gaseous RuI3, name: ruthenium triiodide / ωB97X-D3(BJ) / shortest Ru-I distance (center to ligand): 2.457 Å / longest Ru-I distance (center to ligand): 2.497 Å / smallest I-Ru-I angle: 105 degrees / largest I-Ru-I angle: 150 degrees